r²SCAN run on CaY₂In₃ in P4/mmm finished: electrons per atom (filled shells, Y 4d) = 2.1, band centre from the Fermi level (filled shells, Y 4d) = -2.02 eV, electrons per atom (filled shells, In 5s) = 1.3, band centre from the Fermi level (filled shells, In 5s) = -5.71 eV, electrons per atom (filled shells, In 5p) = 2.4, band centre from the Fermi level (filled shells, In 5p) = -2.02 eV
r2SCAN+U run on Ba3CuTa2O9 in C2/m finished: electrons per atom (filled shells, Ba 5p) = 5.9, band centre from the valence band top (filled shells, Ba 5p) = -10.42 eV, electrons per atom (filled shells, Cu 3d) = 9.2, band centre from the valence band top (filled shells, Cu 3d) = -3.23 eV, electrons per atom (filled shells, Ta 5d) = 2.5, band centre from the valence band top (filled shells, Ta 5d) = -3.41 eV
r²SCAN run on Zr₂CoH₅ in P4/ncc finished: electrons per atom (filled shells, Zr 4d) = 3.2, band centre from the Fermi level (filled shells, Zr 4d) = -3.32 eV, electrons per atom (filled shells, Co 3d) = 7.9, band centre from the Fermi level (filled shells, Co 3d) = -2.29 eV, electrons per atom (filled shells, H 1s) = 1.1, band centre from the Fermi level (filled shells, H 1s) = -6.66 eV
r²SCAN run on AgZn₈ in I4/mmm finished: electrons per atom (filled shells, Ag 4d) = 9.9, band centre from the Fermi level (filled shells, Ag 4d) = -5.74 eV, electrons per atom (filled shells, Zn 3d) = 10, band centre from the Fermi level (filled shells, Zn 3d) = -8.00 eV
r2SCAN+rVV10 run on Rb₂Pb₂Te₂Se in C2/m finished: electrons per atom (filled shells, Rb 4p) = 6.0, band centre from the valence band top (filled shells, Rb 4p) = -11.59 eV, electrons per atom (filled shells, Pb 6s) = 1.9, band centre from the valence band top (filled shells, Pb 6s) = -7.83 eV, electrons per atom (filled shells, Pb 6p) = 1.8, electrons per atom (filled shells, Te 5s) = 1.8
r²SCAN run on V7Al in Cmmm finished: electrons per atom (filled shells, V 3d) = 4.0, band centre from the Fermi level (filled shells, V 3d) = -1.39 eV, electrons per atom (filled shells, Al 3p) = 2.7, band centre from the Fermi level (filled shells, Al 3p) = -2.69 eV
r2SCAN+rVV10 run on C₈H₈Cu₂N₈ in P2₁/c finished: electrons per atom (filled shells, H 1s) = 0.6, band centre from the valence band top (filled shells, H 1s) = -7.67 eV
r2SCAN+rVV10 run on Rb2NaPaTe4 in P2/m finished: electrons per atom (filled shells, Rb 4p) = 6.0, band centre from the valence band top (filled shells, Rb 4p) = -11.07 eV, electrons per atom (filled shells, Pa 6d) = 2.8, electrons per atom (filled shells, Pa 5f) = 1.7, band centre from the valence band top (filled shells, Pa 5f) = -0.86 eV, electrons per atom (filled shells, Te 5s) = 1.7
r²SCAN run on pyrite-type PtSb2 in Pa-3 finished: electrons per atom (filled shells, Pt 5d) = 8.9, band centre from the Fermi level (filled shells, Pt 5d) = -4.07 eV, electrons per atom (filled shells, Sb 5s) = 1.7, band centre from the Fermi level (filled shells, Sb 5s) = -9.54 eV, electrons per atom (filled shells, Sb 5p) = 3.3, band centre from the Fermi level (filled shells, Sb 5p) = -3.46 eV
r2SCAN+rVV10 run on CsTlZrCl₆ in P3̄1c finished: electrons per atom (filled shells, Cs 5p) = 6.0, band centre from the valence band top (filled shells, Cs 5p) = -6.16 eV, electrons per atom (filled shells, Tl 6s) = 2.0, band centre from the valence band top (filled shells, Tl 6s) = -2.53 eV, electrons per atom (filled shells, Tl 6p) = 0.7, electrons per atom (filled shells, Zr 4d) = 2.4
r²SCAN run on Ti5Ir3 in P63/mcm finished: electrons per atom (filled shells, Ti 3d) = 2.9, band centre from the Fermi level (filled shells, Ti 3d) = -2.05 eV, electrons per atom (filled shells, Ir 5d) = 8.0, band centre from the Fermi level (filled shells, Ir 5d) = -3.46 eV
r²SCAN run on Y₂Co₃Ga in P6₃/mmc finished: electrons per atom (filled shells, Y 4d) = 2.3, band centre from the Fermi level (filled shells, Y 4d) = -2.31 eV, electrons per atom (filled shells, Co 3d) = 7.7, band centre from the Fermi level (filled shells, Co 3d) = -2.47 eV, electrons per atom (filled shells, Ga 4s) = 1.2, band centre from the Fermi level (filled shells, Ga 4s) = -6.96 eV
r2SCAN+U run on Sr₂TiNbO₆ in C2/m finished: electrons per atom (filled shells, Ti 3d) = 2.1, band centre from the Fermi level (filled shells, Ti 3d) = -5.29 eV, electrons per atom (filled shells, Nb 4d) = 2.8, band centre from the Fermi level (filled shells, Nb 4d) = -6.36 eV, electrons per atom (filled shells, O 2p) = 5.1, band centre from the Fermi level (filled shells, O 2p) = -5.62 eV
r²SCAN run on TaSnSb in Fddd finished: electrons per atom (filled shells, Sb 5s) = 1.6, band centre from the Fermi level (filled shells, Sb 5s) = -10.03 eV, electrons per atom (filled shells, Sb 5p) = 3.3, band centre from the Fermi level (filled shells, Sb 5p) = -3.84 eV
r2SCAN+U run on AgCu₂SiF₈ in P1̄ finished: electrons per atom (filled shells, F 2p) = 5.7, band centre from the valence band top (filled shells, F 2p) = -6.04 eV
r²SCAN run on Ti3Zn2Al4 in C2/m finished: electrons per atom (filled shells, Ti 3d) = 3.1, band centre from the Fermi level (filled shells, Ti 3d) = -1.67 eV, electrons per atom (filled shells, Zn 3d) = 9.9, band centre from the Fermi level (filled shells, Zn 3d) = -7.92 eV, electrons per atom (filled shells, Al 3p) = 2.7, band centre from the Fermi level (filled shells, Al 3p) = -3.53 eV